r²SCAN + one-dimensional multiphonon theory with HSE06 coupling predicts that a B interstitial defect in diamond cubic Si (net spin 1 μB at charge 0 and 0 μB at charge -1) (remark: one charge is never the lowest (negative U); such values missed their lab check badly, and real capture can be far faster) has an electron capture cross-section σ_n at room temperature via direct multiphonon emission, defect charge q = 0 before capture of 2e-14 cm². r²SCAN + one-dimensional multiphonon theory with HSE06 coupling predicts that Sb replacing Si in beta-Si3N4 (net spin 1 μB at charge -2 and 0 μB at charge -3) (remark: it has rearranged away from the named sites; one vibration describes it poorly; the repulsion is overstated; depends on where the coupling is taken; such values missed their lab check badly, and real capture can be far faster) has an electron capture cross-section σ_n at room temperature via direct multiphonon emission, defect charge q = -2 before capture of 6.3e-23 cm². r²SCAN + one-dimensional multiphonon theory with HSE06 coupling predicts that S on O's site in monoclinic HfO2 (space group P21/c) (on the O site with 3 Hf neighbours at a mean 2.08 Å, net spin 0 μB at charge +2 and 1 μB at charge +1) (remark: it has rearranged away from the named sites; one charge is never the lowest (negative U); from an extrapolated curve; other routes probably dominate; such values missed their lab check badly, and real capture can be far faster) has an electron capture cross-section σ_n at room temperature via direct multiphonon emission, defect charge q = +2 before capture of 1.8e-15 cm². HSE06 + one-dimensional multiphonon theory gives a vacancy of O in alpha-quartz SiO2 (space group P3221) (net spin 1 μB at charge +1 and 0 μB at charge 0, in a metastable form at charge 0) (remark: one charge is never the lowest (negative U); other routes probably dominate; such values missed their lab check badly, and real capture can be far faster) an electron capture cross-section σ_n at room temperature via direct multiphonon emission, defect charge q = +1 before capture of 2.3e-15 cm², an electron capture cross-section σ_n at 150 K via direct multiphonon emission, defect charge q = +1 before capture of 2.1e-15 cm², an electron capture cross-section σ_n at 450 K via direct multiphonon emission, defect charge q = +1 before capture of 3.9e-15 cm², an electron trapping coefficient at room temperature via direct multiphonon emission, trap charge state +1 prior to capture of 3.9e-08 cm³/s and an activation energy of the electron capture cross-section near 300 K, charge state +1 of 0.02 eV. HISS + one-dimensional multiphonon theory with HSE06 coupling predicts that Os replacing Ga in hexagonal GaN (net spin 2 μB at charge +3 and 1 μB at charge +2) (remark: the repulsion is overstated; such values missed their lab check badly, and real capture can be far faster) has a direct non-radiative multiphonon capture cross-section for holes at room temperature, defect initially in charge state +2 of 1.6e-20 cm². DD-r²SCAN + one-dimensional multiphonon theory with HSE06 coupling predicts that the C self-interstitial in 4H-SiC (net spin 0 μB at charge +2 and 1 μB at charge +1) (remark: such values missed their lab check badly, and real capture can be far faster) has a direct non-radiative multiphonon capture cross-section for holes at room temperature, defect initially in charge state +1 of 3.3e-19 cm². HSE06 + one-dimensional multiphonon theory predicts that P on O's site in InGaZnO4 (space group P2/m) (with its cations ordered, on the O site with 3 In + 1 Zn neighbours at a mean 2.12 Å, net spin 1 μB at charge +4 and 0 μB at charge +3) (remark: it has rearranged away from the named sites; one charge is never the lowest (negative U); an unsure charge correction; one vibration describes it poorly; from an extrapolated curve; near or past the s-wave limit, so it only shows fast capture; such values missed their lab check badly, and real capture can be far faster) has an electron capture cross-section σ_n at room temperature via direct multiphonon emission, defect charge q = +4 before capture of 1.3e-11 cm², an electron capture cross-section σ_n at 150 K via direct multiphonon emission, defect charge q = +4 before capture of 2.7e-11 cm², an electron capture cross-section σ_n at 450 K via direct multiphonon emission, defect charge q = +4 before capture of 8.6e-12 cm², an electron trapping coefficient at room temperature via direct multiphonon emission, trap charge state +4 prior to capture of 0.00031 cm³/s and an activation energy of the electron capture cross-section near 300 K, charge state +4 of -0.03 eV.